## Mg4SnGe [P4/mmm]
DFT (PBEsol) results
average volume per atom: 23.4 Å3/atom